| Compound | Symmetry | System | Functional | Remark | Result |
|---|---|---|---|---|---|
| 2H-AlN | - | Zr_Al-V_Al pair, charge -1, spin 1/2, about C1 symmetry, nucleus: Al with 4 N at 1.87 to 1.89 Å, 1.87 Å from the atom with the most spin | DD-PBE0 on HSE06 geometries | the sign means little, as η is near 1 | ²⁷Al nuclear quadrupole coupling constant (NQCC) -3.24 MHz |
| alpha-Al2O3 | R-3c | C_O-Mg_Al pair, charge 0, spin 1/2, about C1 symmetry, nucleus: Al with 5 O at 1.87 to 1.98 Å and 1 C at 1.94 Å, 1.94 Å from the atom with the most spin | HSE06 hybrid DFT | - | ²⁷Al nuclear quadrupole coupling constant (NQCC) -12.3 MHz; quadrupole asymmetry parameter 0.24; net spin within the atom's Voronoi cell 0.000 electrons; local s-channel spin population (PAW-sphere projection) -0.004 electrons; l = 1 component of the spin population in the atom's PAW sphere -0.005 electrons; integrated d spin density inside the atomic PAW sphere 0.002 electrons |